First-principles data

compound & space group & system & functional & remark & result \\
\hline
amorphous-Al2O3/β-Ga2O3(-201) stack & - & O vacancy (charge 0; 4.4 Å into the amorphous Al2O3 from the interface; nearest its centre are Al at 1.7 Å, Al at 1.9 Å and Al at 1.9 Å) in a stack & PBEsol on HSE06 geometries & atoms' shifts narrowly missed their lab check; one small model of the interface; the glass has partly ordered & initial-state O 1s binding-energy shift caused by the defect (mean over 2 atoms 2.8 Å from the defect's centre) 0.00 eV; initial-state O 1s binding-energy shift caused by the defect (one atom 2.9 Å from the defect's centre) 0.14 eV; initial-state Al 2p binding-energy shift caused by the defect (one atom 3.0 Å from the defect's centre) 0.03 eV; initial-state Al 2p binding-energy shift caused by the defect (one atom 3.1 Å from the defect's centre) 0.05 eV; initial-state O 1s binding-energy shift caused by the defect (mean over 2 atoms 3.4 Å from the defect's centre) 0.01 eV; initial-state Al 2p binding-energy shift caused by the defect (one atom 3.6 Å from the defect's centre, the lower in value of 2 sorts there) 0.00 eV \\
a-Si2N2O carrying 1.7 NH2, 3.4 OH and 3.4 NH groups per square nanometre & - & surface O atom (bonded to H and Si, and to Al of the adsorbate; donating an H bond to O; 1.3 Å below the adsorbate-free surface's top heavy atom) beside intact adsorbed AlMe2Cl, adsorbed at an areal density of 0.85/nm² & r²SCAN+rVV10 & one small patch, and a learned potential made the glass; the surface is metastable, as it has a lower form & bond length O-H 1.01 Å; bond length O-Si 1.69 Å; bond length O-Al (to the adsorbate) 1.91 Å; hydrogen-bond length from H to its acceptor (donated to O) 1.53 Å \\
reaction AlH(iPr-amd)* → Al(iPr-amd)* + H* on Al-terminated Ni2Al3(10-11) & - & iPr-amd: N,N'-diisopropylacetamidinate & rev-vdW-DF2 & this method puts whole depositions too far uphill & reaction energy (each species adsorbed separately) 0.33 eV \\
pristine C54 TiSi2(001) & - & Cl atom (in Cl4Ta; bonded to Ta) of reacted TaCl5 (split into Cl4Ta (on Si and Ti) and Cl (on Ti)), adsorbed at an areal density of 0.64/nm² & r²SCAN ΔSCF on r²SCAN+rVV10 geometries & not checked against measurements; the thin slab distorts; the surface is metastable, as it has a lower form; other products may be lower & core-level Cl 2p3/2 binding-energy shift (relative to Cl bonded to Ta in gaseous TaCl5, a mean over 5 such atoms, after adding the adsorbate-free surface's work function) -3.41 eV; initial-state part of the Cl 2p3/2 shift (relative to Cl bonded to Ta in gaseous TaCl5, a mean over 5 such atoms, after adding the adsorbate-free surface's work function) -1.22 eV; final-state (screening) part of the Cl 2p3/2 shift (relative to Cl bonded to Ta in gaseous TaCl5, a mean over 5 such atoms, after adding the adsorbate-free surface's work function) -2.19 eV \\
GaN(10-10), with one F on each top Ga and one H on each top N & - & surface Ga atom (bonded to 3 N, and to O of the adsorbate; 1.6 Å below the adsorbate-free surface's top heavy atom) beside reacted MoO2Cl2 (turned into Cl2FMoO2 (with F from the slab, on F and Ga)), adsorbed at an areal density of 1.01/nm² & PBEsol ΔSCF on r²SCAN+rVV10 geometries & its lab check passed, but had no case like this; its calibration, in a metal, may not carry over; other products may be lower & core-level Ga 2p3/2 binding energy (from the vacuum level of the adsorbate-free surface, calibrated to one measured line) 1123.59 eV \\
ordered Hf0.5Zr0.5O2 & Pc & La_Zr-C_O complex, polar orthorhombic phase, Hf and Zr in alternate (001) planes, charge 0, at a 3-fold site of O, C1 symmetry, atom: the defect's C, with 1 O, 1 Hf, 2 Zr and 1 La as neighbours & r2SCAN meta-GGA & - & single-atom (Einstein) wavenumber (stiffest axis, with all other atoms held) 775 cm-1; single-atom (Einstein) wavenumber (middle axis, with all other atoms held) 718 cm-1; single-atom (Einstein) wavenumber (softest axis, with all other atoms held) 398 cm-1 \\
β-Si3N4(0001) with 6.0 NH2 and 6.0 NH per nm² & - & band of the scissor of NH2 bonded to Si (mixed with the scissor of NH2 bonded to Hf; scissor of NH2 bonded to Hf and Si; 4 modes per cell) at the reacting site after the step N-HfCl(NH2)2* + NH3 → N-Hf(NH2)3* + HCl (earlier: HfCl4 binds at N-H and loses Cl as HCl, then NH3 replaces the grafted group's Cl with NH2, releasing HCl (twice)), 1.5 nm² cell & DFT (PBEsol) & such values missed their lab check in r2SCAN+rVV10; the product may have lower forms & harmonic wavenumber (intensity-weighted mean) 1506 cm-1 \\
gas-phase protolysis Pt(CH3)(cod)I + HI → Pt(cod)I2 + CH4 & - & cod: 1,5-cyclooctadiene & transition-state theory with Eckart tunneling on r²SCAN-D4//ωB97X-D3(BJ) & the same calculation in ωB97M-V missed its lab check on rates & log10 of the rate constant in cm³ molecule⁻¹ s⁻¹ (100 °C, high-pressure limit) -20.1; log10 of the rate constant in cm³ molecule⁻¹ s⁻¹ (200 °C, high-pressure limit) -19.0; log10 of the rate constant in cm³ molecule⁻¹ s⁻¹ (300 °C, high-pressure limit) -18.2; log10 of the rate constant in cm³ molecule⁻¹ s⁻¹ (400 °C, high-pressure limit) -17.6 \\
amorphous In-Ga-Zn oxide (In:Ga:Zn = 2:1:2) & - & In atom (bonded to 6 O; 2.22 Å from the defect) at an O vacancy holding one H (charge +1; as H on metal; the missing O was bonded to 3 In and 1 Zn; nearest metals In at 1.8 Å, Zn at 2.0 Å, In at 2.2 Å, Ga at 3.5 Å and Zn at 3.7 Å) & HSE06 on r²SCAN geometries & such values missed their lab check, which had only other elements; a learned potential made the glass; includes a lasting rearrangement of the glass & quadrupole coupling C_Q of ¹¹⁵In -159 MHz \\
alpha-aluminum oxide & R-3c & O_i-Ga_Al complex, charge -1, spin 1/2, about C1 symmetry, nucleus: Al with 6 O at 1.83 to 2.05 Å, 1.85 Å from the atom with the most spin & PBEsol on HSE06 geometries & this charge is never the stable one; the isotropic part lacks core polarization & isotropic ²⁷Al hyperfine coupling a -12.5 MHz; axial ²⁷Al hyperfine coupling b (A∥ = a + 2b) 0.78 MHz \\
dissociative ionization of gaseous Ni(CO)3(PH3) to Ni(CO)2(PH3)⁺ + CO + 2e⁻ by electron impact & - & - & CCSD(T)//ωB97X-D3(BJ) & not checked against measurements; some of this molecule's thresholds have a large triples correction & thermochemical threshold energy at 0 K 8.84 eV \\
NH2* dissociation to NH* + H* on the Ru/Si termination of CsCl-type RuSi(110), Si-precovered at 14.4 nm⁻² & - & periodic surface cell of 0.97 square nanometres & harmonic transition-state theory on r²SCAN+rVV10//rev-vdW-DF2 & the same calculation in rev-vdW-DF2 missed its lab check on clean surfaces' barriers; the surface itself rearranges & log10 of the forward rate constant in s⁻¹ (200 °C) 7.9; log10 of the forward rate constant in s⁻¹ (300 °C) 8.5; log10 of the forward rate constant in s⁻¹ (400 °C) 8.9; log10 of the backward rate constant in s⁻¹ (300 °C, per site at unit coverages) 5.6 \\
amorphous GaZnO_x (Ga/Zn = 2/1) & - & O atom (neighbours Ga at 1.83 Å (which has 5 O), Zn at 1.84 Å (4 O), Zn at 1.97 Å (4 O)), defect-free melt-quenched model 8, after rearrangement to a lower-energy configuration, 1 eV broadening, energies calibrated against the measured peak of ZnO & r²SCAN with a full core hole & not checked against measurements; a learned potential made the glass & peak cross-section of the O K-edge absorption (1st of 3 peaks) 0.93 Mb; peak cross-section of the O K-edge absorption (2nd of 3 peaks) 1.01 Mb; peak cross-section of the O K-edge absorption (3rd of 3 peaks) 0.49 Mb \\
the reaction SiI2* → SiI* + I* on Si-terminated NbSi2(10-12) precovered with 15.6 Si per nm² & - & 1.53 nm² cell & harmonic transition-state theory on optB88-vdW//rev-vdW-DF2 & the same calculation in rev-vdW-DF2 missed its lab check on clean surfaces' barriers; the layer has a lower arrangement that the search missed; the surface itself rearranges; the layer is metastable & log10 of the reaction probability per collision from the gas (300 °C) 0.0 \\
C2H2 adsorbed on Al/Cu-terminated θ-CuAl2(101) & - & - & rev-vdW-DF2 & this method missed its lab check on binding energies & harmonic free energy of adsorption at 10 Pa (200 °C) -0.75 eV; harmonic free energy of adsorption at 10 Pa (300 °C) -0.49 eV; harmonic free energy of adsorption at 10 Pa (400 °C) -0.24 eV \\
Ni(iPr-dad)2 adsorbed on Ni/Si-terminated NiSi(111) precovered with 2.6 Si per nm² & - & 1.54 nm² cell, iPr-dad: 1,4-diisopropyl-1,4-diazabutadiene & rev-vdW-DF2 & - & shortest bond from adsorbate Ni to surface Si 2.39 Å; longest C-C bond length within the adsorbate 1.53 Å; longest Ni-N bond length within the adsorbate 1.99 Å; longest C-N bond length within the adsorbate 1.49 Å \\